Computed values

Calculations on Ba2RuBO6 [Fm-3m] with r2SCAN+SOC (remark: not the ground state) yield a maximum atom-resolved spin moment of 1.796 μB and a largest single-atom μ_orb (magnitude) of 0.028 μB. With TASK, we obtain for gadolinium oxide (Gd2O3) [R-3c] a maximum atom-resolved spin moment of 6.745 μB. With PBEsol, we obtain for zinc manganese tin oxide (ZnMn2SnO6) [R3] a maximum atom-resolved spin moment of 3.697 μB. Calculations on VInSbF6 [P3] (+1% (0001) biaxial strain) with LDA yield a maximum atom-resolved spin moment of 2.975 μB.